{"formula": "tetragonal CsPbCl2Br", "sg": "P4/mbm, no. 127", "case": "(1 0 0) surface plane, 7.7 Å thick", "xc": "r2SCAN+D3(BJ)", "ionization energy [eV]": 6.26}